DFT results

crystal & symmetry & case & functional & remark & result \\
\hline
Co$_2$CuSn$_4$ & R$\bar{3}$m, No. 166 & (10$\bar{1}$1)-oriented surface, film 10.5 angstroms in thickness & DFT-r2SCAN & - & average distance from each atom to its closest neighbor 2.559 angstrom; distance between the top and bottom atomic planes of the slab 9.062 angstrom; shortest nearest-neighbor distance 2.513 angstrom \\
InGa$_2$P$_2$Sb & Cm, No. 8 & (010)-oriented surface, film 8.2 angstroms in thickness & DFT-PBEsol & - & ionization energy 5.09 eV \\
Li$_2$AgVS$_3$Se & Cm, No. 8 & - & DFT-r2SCAN & doubtful & electron band mass 2.75 m0 \\
BaSrScTiO$_6$ & F$\bar{4}$3m, No. 216 & - & DFT-PBEsol & - & average volume per atom 13.0 A^3/atom \\